Simulation summary

* CoZrSi(001) surface [#62], t$_{film}$ = 17.6 Å: PET-OMat-S (machine-learned potential) surface energy 2.25 J/m²
* Ag$_3$SF$_2$ [#12], P dopant on a S site, 1 of 5 replaced: PBEsol energy of substitution 0.19 eV
* Rh: LDA mean density of states in a window of roughly ±0.4 eV centred on E$_F$ 1.316 states/eV per atom
* RhIrTi$_4$(101) surface [#123], t$_{film}$ = 11.6 Å: PBEsol electron work function 3.37 eV